Relaxed structures from a DFT study of InAs (F-43m); in shear on (001) along [110]

They can include metastable forms, forms that only their symmetry keeps from distorting, and reference structures, such as a clean host or a free molecule. Many lattices were held, and may come from another functional.

The crystal (InAs), relaxed in r2SCAN with its shear strain held at 1.4% and its other strains free:
{"group": "Cm", "cell": {"a": 7.433, "b": 4.321, "c": 4.321, "beta": 124.73}, "sites": [["As", "2a", 0.25, 0.5, 0.2516], ["In", "2a", 0, 0, 0.9984]]}

The crystal (InAs), relaxed in r2SCAN with its shear strain held at 3.5% and its other strains free:
{"group": "Cm", "cell": {"a": 7.365, "b": 4.32, "c": 4.315, "beta": 123.84}, "sites": [["As", "2a", 0.2498, 0.5, 0.2538], ["In", "2a", 0.0002, 0, 0.9962]]}

The crystal (InAs), relaxed in r2SCAN with its shear strain held at 7% and its other strains free:
{"group": "Cm", "cell": {"a": 7.26, "b": 4.318, "c": 4.299, "beta": 122.22}, "sites": [["As", "2a", 0.2491, 0.5, 0.2571], ["In", "2a", 0.0009, 0, 0.9929]]}

The crystal (InAs), relaxed in r2SCAN with its shear strain held at 10.5% and its other strains free:
{"group": "Cm", "cell": {"a": 7.164, "b": 4.317, "c": 4.277, "beta": 120.5}, "sites": [["As", "2a", 0.2481, 0.5, 0.2604], ["In", "2a", 0.0019, 0, 0.9896]]}

The crystal (InAs), relaxed in r2SCAN with its shear strain held at 14% and its other strains free:
{"group": "Cm", "cell": {"a": 7.084, "b": 4.313, "c": 4.245, "beta": 118.59}, "sites": [["As", "2a", 0.2466, 0.5, 0.2632], ["In", "2a", 0.0034, 0, 0.9868]]}

The crystal (InAs), relaxed in r2SCAN with its shear strain held at 17.5% and its other strains free:
{"group": "Cm", "cell": {"a": 7.012, "b": 4.312, "c": 4.209, "beta": 116.6}, "sites": [["As", "2a", 0.2447, 0.5, 0.2659], ["In", "2a", 0.0053, 0, 0.9841]]}

The crystal (InAs), relaxed in r2SCAN with its shear strain held at 21% and its other strains free:
{"group": "Cm", "cell": {"a": 6.952, "b": 4.306, "c": 4.17, "beta": 114.54}, "sites": [["As", "2a", 0.2428, 0.5, 0.2689], ["In", "2a", 0.0072, 0, 0.9811]]}

The crystal (InAs), relaxed in r2SCAN with its shear strain held at 24.5% and its other strains free:
{"group": "Cm", "cell": {"a": 6.897, "b": 4.302, "c": 4.129, "beta": 112.44}, "sites": [["As", "2a", 0.2404, 0.5, 0.2718], ["In", "2a", 0.0096, 0, 0.9782]]}

The crystal (InAs), relaxed in r2SCAN with its shear strain held at 28% and its other strains free:
{"group": "Cm", "cell": {"a": 6.86, "b": 4.294, "c": 4.088, "beta": 110.27}, "sites": [["As", "2a", 0.2378, 0.5, 0.2745], ["In", "2a", 0.0122, 0, 0.9755]]}

The crystal (InAs), relaxed in r2SCAN with its shear strain held at 35% and its other strains free:
{"group": "Cm", "cell": {"a": 6.822, "b": 4.265, "c": 4.008, "beta": 105.9}, "sites": [["As", "2a", 0.2679, 0, 0.7205], ["In", "2a", 0.4821, 0.5, 0.0295]]}

The crystal (InAs), relaxed in r2SCAN with its shear strain held at 38.5% and its other strains free:
{"group": "Cm", "cell": {"a": 7.083, "b": 4.233, "c": 3.562, "beta": 99.83}, "sites": [["As", "2a", 0.2796, 0, 0.7016], ["In", "2a", 0.4704, 0.5, 0.0484]]}

The crystal (InAs), relaxed in r2SCAN with its shear strain held at 31.5% and its other strains free:
{"group": "Cm", "cell": {"a": 6.836, "b": 4.281, "c": 4.047, "beta": 108.09}, "sites": [["As", "2a", 0.2351, 0.5, 0.277], ["In", "2a", 0.0149, 0, 0.973]]}

The crystal (InAs), relaxed in PBEsol with its shear strain held at 1.4% and its other strains free:
{"group": "Cm", "cell": {"a": 7.405, "b": 4.305, "c": 4.304, "beta": 124.73}, "sites": [["As", "2a", 0.25, 0.5, 0.2516], ["In", "2a", 0, 0, 0.9984]]}

The crystal (InAs), relaxed in PBEsol with its shear strain held at 3.5% and its other strains free:
{"group": "Cm", "cell": {"a": 7.337, "b": 4.303, "c": 4.299, "beta": 123.84}, "sites": [["As", "2a", 0.2498, 0.5, 0.254], ["In", "2a", 0.0002, 0, 0.996]]}

The crystal (InAs), relaxed in PBEsol with its shear strain held at 7% and its other strains free:
{"group": "Cm", "cell": {"a": 7.23, "b": 4.303, "c": 4.284, "beta": 122.25}, "sites": [["As", "2a", 0.2491, 0.5, 0.2575], ["In", "2a", 0.0009, 0, 0.9925]]}

The crystal (InAs), relaxed in PBEsol with its shear strain held at 10.5% and its other strains free:
{"group": "Cm", "cell": {"a": 7.134, "b": 4.302, "c": 4.259, "beta": 120.49}, "sites": [["As", "2a", 0.2479, 0.5, 0.2608], ["In", "2a", 0.0021, 0, 0.9892]]}

The crystal (InAs), relaxed in PBEsol with its shear strain held at 14% and its other strains free:
{"group": "Cm", "cell": {"a": 7.05, "b": 4.3, "c": 4.225, "beta": 118.58}, "sites": [["As", "2a", 0.2464, 0.5, 0.2639], ["In", "2a", 0.0036, 0, 0.9861]]}

The crystal (InAs), relaxed in PBEsol with its shear strain held at 17.5% and its other strains free:
{"group": "Cm", "cell": {"a": 6.974, "b": 4.298, "c": 4.188, "beta": 116.61}, "sites": [["As", "2a", 0.2445, 0.5, 0.267], ["In", "2a", 0.0055, 0, 0.983]]}

The crystal (InAs), relaxed in PBEsol with its shear strain held at 21% and its other strains free:
{"group": "Cm", "cell": {"a": 6.907, "b": 4.294, "c": 4.147, "beta": 114.54}, "sites": [["As", "2a", 0.2423, 0.5, 0.2705], ["In", "2a", 0.0077, 0, 0.9795]]}

The crystal (InAs), relaxed in PBEsol with its shear strain held at 24.5% and its other strains free:
{"group": "Cm", "cell": {"a": 6.853, "b": 4.287, "c": 4.102, "beta": 112.4}, "sites": [["As", "2a", 0.2399, 0.5, 0.2739], ["In", "2a", 0.0101, 0, 0.9761]]}

The crystal (InAs), relaxed in PBEsol with its shear strain held at 31.5% and its other strains free:
{"group": "Cm", "cell": {"a": 6.764, "b": 4.256, "c": 4.006, "beta": 107.99}, "sites": [["As", "2a", 0.2346, 0.5, 0.2825], ["In", "2a", 0.0154, 0, 0.9675]]}

The crystal (InAs), relaxed in PBEsol with its shear strain held at 35% and its other strains free:
{"group": "Cm", "cell": {"a": 6.727, "b": 4.21, "c": 3.935, "beta": 105.57}, "sites": [["As", "2a", 0.2686, 0, 0.7084], ["In", "2a", 0.4814, 0.5, 0.0416]]}

The crystal (InAs), relaxed in PBEsol with its shear strain held at 28% and its other strains free:
{"group": "Cm", "cell": {"a": 6.806, "b": 4.277, "c": 4.055, "beta": 110.21}, "sites": [["As", "2a", 0.2373, 0.5, 0.2777], ["In", "2a", 0.0127, 0, 0.9723]]}

The crystal (InAs), relaxed in RPBE with its shear strain held at 1.4% and its other strains free:
{"group": "Cm", "cell": {"a": 7.61, "b": 4.423, "c": 4.423, "beta": 124.73}, "sites": [["As", "2a", 0.25, 0.5, 0.2515], ["In", "2a", 0, 0, 0.9985]]}

The crystal (InAs), relaxed in RPBE with its shear strain held at 3.5% and its other strains free:
{"group": "Cm", "cell": {"a": 7.539, "b": 4.425, "c": 4.417, "beta": 123.84}, "sites": [["As", "2a", 0.2497, 0.5, 0.2533], ["In", "2a", 0.0003, 0, 0.9967]]}

The crystal (InAs), relaxed in RPBE with its shear strain held at 7% and its other strains free:
{"group": "Cm", "cell": {"a": 7.433, "b": 4.422, "c": 4.405, "beta": 122.25}, "sites": [["As", "2a", 0.2492, 0.5, 0.2564], ["In", "2a", 0.0008, 0, 0.9936]]}

The crystal (InAs), relaxed in RPBE with its shear strain held at 10.5% and its other strains free:
{"group": "Cm", "cell": {"a": 7.337, "b": 4.422, "c": 4.384, "beta": 120.53}, "sites": [["As", "2a", 0.2481, 0.5, 0.2591], ["In", "2a", 0.0019, 0, 0.9909]]}

The crystal (InAs), relaxed in RPBE with its shear strain held at 14% and its other strains free:
{"group": "Cm", "cell": {"a": 7.256, "b": 4.42, "c": 4.355, "beta": 118.66}, "sites": [["As", "2a", 0.2467, 0.5, 0.2616], ["In", "2a", 0.0033, 0, 0.9884]]}

The crystal (InAs), relaxed in RPBE with its shear strain held at 17.5% and its other strains free:
{"group": "Cm", "cell": {"a": 7.181, "b": 4.422, "c": 4.323, "beta": 116.71}, "sites": [["As", "2a", 0.2448, 0.5, 0.2639], ["In", "2a", 0.0052, 0, 0.9861]]}

The crystal (InAs), relaxed in RPBE with its shear strain held at 21% and its other strains free:
{"group": "Cm", "cell": {"a": 7.125, "b": 4.418, "c": 4.286, "beta": 114.65}, "sites": [["As", "2a", 0.2427, 0.5, 0.2663], ["In", "2a", 0.0073, 0, 0.9837]]}

The crystal (InAs), relaxed in RPBE with its shear strain held at 24.5% and its other strains free:
{"group": "Cm", "cell": {"a": 7.073, "b": 4.415, "c": 4.249, "beta": 112.59}, "sites": [["As", "2a", 0.2403, 0.5, 0.2687], ["In", "2a", 0.0097, 0, 0.9813]]}

The crystal (InAs), relaxed in RPBE with its shear strain held at 28% and its other strains free:
{"group": "Cm", "cell": {"a": 7.045, "b": 4.405, "c": 4.211, "beta": 110.44}, "sites": [["As", "2a", 0.2378, 0.5, 0.2702], ["In", "2a", 0.0122, 0, 0.9798]]}

The crystal (InAs), relaxed in RPBE with its shear strain held at 31.5% and its other strains free:
{"group": "Cm", "cell": {"a": 7.036, "b": 4.394, "c": 4.178, "beta": 108.29}, "sites": [["As", "2a", 0.2348, 0.5, 0.2708], ["In", "2a", 0.0152, 0, 0.9792]]}

The crystal (InAs), relaxed in RPBE with its shear strain held at 35% and its other strains free:
{"group": "Cm", "cell": {"a": 7.131, "b": 4.385, "c": 4.146, "beta": 105.93}, "sites": [["As", "2a", 0.2696, 0, 0.7365], ["In", "2a", 0.4804, 0.5, 0.0135]]}

The crystal (InAs), relaxed in RPBE with its shear strain held at 33.25% and its other strains free:
{"group": "Cm", "cell": {"a": 7.043, "b": 4.386, "c": 4.161, "beta": 107.19}, "sites": [["As", "2a", 0.2331, 0.5, 0.2703], ["In", "2a", 0.0169, 0, 0.9797]]}

The crystal (InAs), relaxed in RPBE with its shear strain held at 30% and its other strains free:
{"group": "Cm", "cell": {"a": 7.043, "b": 4.398, "c": 4.195, "beta": 109.22}, "sites": [["As", "2a", 0.2361, 0.5, 0.2701], ["In", "2a", 0.0139, 0, 0.9799]]}
